Q: What does harmonic transition-state theory on r²SCAN+rVV10//rev-vdW-DF2 give for the reaction Ru(acac)2(CO)2* → Ru(acac)2(CO)* + CO* on Ru(0001) precovered with 5.7 CO per nm² (1.59 nm² cell, acac: acetylacetonate) (remark: the same calculation in rev-vdW-DF2 missed its lab check on clean surfaces' barriers; any barrier to entering the layer is left out; may be too fast, as any rise to the separated fragments isn't counted)?
A: The log10 of the reaction probability per collision from the gas (300 °C, if the layer doesn't block it) is 0.0.

Task: estimate the harmonic transition-state theory on RPBE//rev-vdW-DF2 result for RhCl(CO)₂* dissociation into RhCl(CO)* and CO* on Rh(211) with 7.5 preadsorbed NH per nm² (1.07 nm² of surface per periodic cell) (remark: the layer rearranges into a higher form than its reference, and a lower one may exist; may be too fast, as any rise to the separated fragments isn't counted).
Answer: log10 of the reaction probability per collision from the gas (300 °C, if the layer doesn't block it) 0.0

Task: estimate the harmonic transition-state theory on RPBE//rev-vdW-DF2 result for the reaction Ir(MeCp)(chd)* → Ir(cyclo[C(CH2)CHCHCHCH])(chd)* + H* on Ir(211) precovered with 7.7 NH per nm² (1.82 nm² cell, chd: 1,3-cyclohexadiene) (remark: may be too fast, as any rise to the separated fragments isn't counted).
Answer: log10 of the reaction probability per collision from the gas (300 °C, if the layer doesn't block it) -27.8

Task: estimate the harmonic transition-state theory on RPBE//rev-vdW-DF2 result for the reaction (CH3)3CNH2* → (CH3)3CNH* + H* on Mo(110) precovered with 1.7 C6H6 per nm² (1.75 nm² cell) (remark: any barrier to entering the layer is left out; may be too fast, as any rise to the separated fragments isn't counted).
Answer: log10 of the reaction probability per collision from the gas (300 °C, if the layer doesn't block it) -12.5

Q: What does harmonic transition-state theory on RPBE//rev-vdW-DF2 give for Si₂H₆* → 2 SiH₃* over Si-terminated tetragonal MoSi₂(112) bearing 6.5 Br atoms/nm² (1.24 nm² of surface per periodic cell) (remark: the layer has a lower arrangement that the search missed; the surface itself rearranges; DFT didn't follow the whole path)?
A: The log10 of the reaction probability per collision from the gas (300 °C, if the layer doesn't block it) is -32.1.

Q: What does harmonic transition-state theory on optB88-vdW//rev-vdW-DF2 give for the reaction RhCl(CO)2* → RhCl(CO)* + CO* on Al/Rh-terminated RhAl(110) precovered with 5.9 Cl per nm² (1.01 nm² cell) (remark: the same calculation in rev-vdW-DF2 missed its lab check on clean surfaces' barriers; may be too fast, as any rise to the separated fragments isn't counted)?
A: The log10 of the reaction probability per collision from the gas (300 °C, if the layer doesn't block it) is 0.0.